First-principles data

Mo2AsP (space group Pmn2_1) by MACE-MPA-0 (machine-learned potential) (remark: without LO-TO splitting) => top optical phonon 345 cm-1
YScInN3 (space group Imm2) by PET-OMat-S (machine-learned potential) => bulk modulus 161 GPa
CsVAs2Te7 (space group C2) by AM05 => largest spin moment on one atom 2.076 μB
TaWO4 (space group Cmmm), (100) surface, 14.0 Å film by PBEsol => work function 4.50 eV